Simulation summary

According to optB88-vdW//r2SCAN+rVV10, the reaction Hf(NMe2)4 → HfC8H24N4(H)* (in which the surface's O-H bond parts, with what it took from the surface in brackets; Hf(NMe2)4 = tetrakis(dimethylamido)hafnium) at a full inhibitor layer of dichlorodimethylsilane (bound by SiMe2Cl2 + H* → SiC2H6Cl* + HCl; 3.3 per nm²) on amorphous HfO2 with 6.7 OH per nm² (1.19 nm² cell) (remark: not checked against measurements; one patch of a glass that a learned potential made) has a ΔE‡ relative to the separated reactants of -0.15 eV, an activation energy from the adsorbed state of 0.84 eV and an E(adsorbed products) − E(separated reactants) of -0.72 eV.
At the rev-vdW-DF2//r2SCAN+rVV10 level, the reaction MoCl5 → MoCl4* + Cl* at a full inhibitor layer of butanethiol (bound by BuSH → C4H9S* + ½ H2; 6.1 per nm²) on bare W(110) (1.48 nm² cell) (remark: not checked against measurements; the inhibitors move aside, over an unknown barrier; the top may be a constrained point on the way into the layer) shows a ΔE‡ relative to the separated reactants of 2.54 eV and a transition-state destabilization by the inhibitor (positive if raised), inhibited minus uninhibited surface at their respective best sites of 8.68 eV.
At the optB88-vdW//r2SCAN+rVV10 level, the reaction O-H* + Ru(tmm)(CO)3 → O-Ru(CO)3(tmm·H)* (Ru(tmm)(CO)3 = tricarbonyl(trimethylenemethane)ruthenium) at a full inhibitor layer of 3-hexyne (bound by hexyne + H* → C6H11*; 3.1 per nm²) on TiN(111) + 1 ML O (next-layer N sites) + 1/3 ML H (on O) (supercell area of 1.62 nm²) (remark: not checked against measurements; a structure isn't fully relaxed; from a constrained structure, not a true saddle; other bonds change too) shows a ΔE‡ relative to the separated reactants of 2.78 eV, an activation energy from the adsorbed state of 3.32 eV and a transition-state destabilization by the inhibitor (positive if raised), inhibited minus uninhibited surface at their respective best sites of 2.15 eV.
According to rev-vdW-DF2//r2SCAN+rVV10, the reaction Ru(EtCp)2 → RuC14H17* + H* (Ru(EtCp)2 = bis(ethylcyclopentadienyl)ruthenium) at a full inhibitor layer of aniline (bound by aniline → C6H6N* + H*; 1.4 per nm²) on dehydrated a-SiO2 (1.4 free OH nm⁻², strained and exposed Si) (supercell area of 1.45 nm²) (remark: not checked against measurements; one patch of a glass that a learned potential made; the slab has a lower form) has a ΔE‡ relative to the separated reactants of 1.37 eV, an activation energy from the adsorbed state of 2.22 eV and an E(adsorbed products) − E(separated reactants) of 0.43 eV.
At the rev-vdW-DF2//r2SCAN+rVV10 level, the reaction Al(iBu)3 → C12H26Al* + H* (by C-H scission; Al(iBu)3 = triisobutylaluminium) at a full inhibitor layer of butanethiol (bound by BuSH → C4H9S* + ½ H2; 5.7 per nm²) on clean Ru(0001) surface (supercell area of 1.57 nm²) (remark: not checked against measurements; from a constrained structure, not a true saddle; the inhibitors move aside, over an unknown barrier) shows a ΔE‡ relative to the separated reactants of 3.29 eV, an activation energy from the adsorbed state of 3.90 eV and a transition-state destabilization by the inhibitor (positive if raised), inhibited minus uninhibited surface at their respective best sites of 5.47 eV.
According to r2SCAN+rVV10, the reaction [C2H3O2]* + Ru(PhEt)(Et-chd) → [C2H3O2]Ru(PhEt)* + Et-chd (Ru(PhEt)(Et-chd) = (1-ethyl-1,4-cyclohexadiene)(ethylbenzene)ruthenium) at a full inhibitor layer of acetic acid (bound by AcOH → C2H3O2* + ½ H2; 6.7 per nm²) on bare Cu(111) (1.48 nm² cell) (remark: not checked against measurements; from a constrained structure, not a true saddle; the true top may be higher) has a ΔE‡ relative to the separated reactants of 1.46 eV and an activation energy from the adsorbed state of 2.07 eV.
According to rev-vdW-DF2//r2SCAN+rVV10, the reaction [C6H5O3P]H* + MoCl5 → [C6H5O3P]MoCl4* + HCl at a full inhibitor layer of phenylphosphonic acid (bound by PhPO3H2 + OH* → PC6H6O3* + H2O; 3.6 per nm²) on amorphous Al2O3 with 7.2 OH per nm² (1.11 nm² cell) (remark: not checked against measurements; one patch of a glass that a learned potential made; the slab has a lower form) has a ΔE‡ relative to the separated reactants of 1.31 eV and an activation energy from the adsorbed state of 2.15 eV.